DFT results

| Compound | Case | Theory | Remark | Result |
|---|---|---|---|---|
| Si(111), with one H on each top Si atom | etch step (*Si)3Si(NH2) + HCl(g) → (*Si)2SiCl(NH2) + *SiH (HCl breaking the Si-Si back bond), 1.15 nm² cell | transition-state theory on HSE06-D3(BJ)//r2SCAN+rVV10 with a CCSD(T) cluster correction | r2SCAN+rVV10 missed its lab check on barriers; a lower path may exist | log10 of the rate of crossing the barrier in s⁻¹ (from the gas at 1 Torr, per free site, 25 °C) -24.5; log10 of the rate of crossing the barrier in s⁻¹ (from the gas at 1 Torr, per free site, 250 °C) -12.9; log10 of the rate of crossing the barrier in s⁻¹ (from the gas at 1 Torr, per free site, 600 °C) -6.7; log10 of the rate constant of crossing the barrier in s⁻¹ (from the adsorbed state, 25 °C) -17.6; log10 of the rate constant of crossing the barrier in s⁻¹ (from the adsorbed state, 250 °C) -4.7 |
| amorphous SiO2 with 4.1 OH per nm² | etch step (*O)SiF3 + FNO(g) → *ONO + SiF4(g) (FNO breaking the last Si-O back bond; once the site has reacted with 2 HF), at the Si that starts bonded to F at 1.56, F at 1.57, F at 1.57 and O at 1.60 Å, whose 1.60 Å bond breaks, 1.45 nm² cell | transition-state theory on rev-vdW-DF2//r2SCAN+rVV10 | r2SCAN+rVV10 missed its lab check on barriers; a lower path may exist; one patch of a glass that a learned potential made; one site of one small amorphous model; the products lie above the transition state; the surface is metastable, as it has a lower form | log10 of the rate of crossing the barrier in s⁻¹ (from the gas at 1 Torr, per free site, 25 °C) 0.4; log10 of the rate of crossing the barrier in s⁻¹ (from the gas at 1 Torr, per free site, 250 °C) 0.9; log10 of the rate of crossing the barrier in s⁻¹ (from the gas at 1 Torr, per free site, 600 °C) 1.3; log10 of the rate constant of crossing the barrier in s⁻¹ (from the adsorbed state, 25 °C) 5.1; log10 of the rate constant of crossing the barrier in s⁻¹ (from the adsorbed state, 250 °C) 7.8; log10 of the rate constant of crossing the barrier in s⁻¹ (from the adsorbed state, 600 °C) 9.2 |